| Crystal | Symmetry | Method | Result |
|---|---|---|---|
| ZrSn2Br8 | C2/m | r²SCAN+rVV10 | Bader partial charge averaged over Zr sites 2.25 e; Bader partial charge averaged over Sn sites 1.23 e; Bader partial charge averaged over Br sites -0.59 e |
| ScZrZn | I4mm | r2SCAN | Bader partial charge averaged over Sc sites 1.24 e; Bader partial charge averaged over Zr sites 0.02 e; Bader partial charge averaged over Zn sites -1.26 e |
| Ba2SrB18 | P4/mmm | r2SCAN | Bader partial charge averaged over Ba sites 1.43 e; Bader partial charge averaged over Sr sites 1.55 e; Bader partial charge averaged over B sites -0.25 e |
| Nb3Bi | Pm-3n | r2SCAN | Bader partial charge averaged over Nb sites 0.32 e; Bader partial charge averaged over Bi sites -0.97 e |